Simulation summary

carbon substituted for silicon near the interface of SiO2 with the (11-20) face of 4H-SiC, a-SiO2 side, 2.1 Å from interface 2, site with 4 O nearest neighbors by hybrid DFT (HSE06) (remark: one site in one model; this method missed its lab check; includes rebonding) -> vertical level above valence band of 4H-SiC (charge +1 to 0) 2.06 eV, relaxation energy after the vertical transition (charge +1 to 0) 0.99 eV, mass-weighted displacement ΔQ between the charge states (+1/0) 7.8 amu^½ Å